Simulation summary

We ran r2SCAN+D3(BJ) on TiSe3 [P21/m] and found that its mean bond length at the Ti site for 8-fold coordination is 2.665 Å.
When Zr4TiV3As4 [C2/m] is calculated with DFT (r2SCAN), the mean bond length at the Ti site for 8-fold coordination is 2.640 Å and the mean bond length at the V site for 8-fold coordination is 2.633 Å.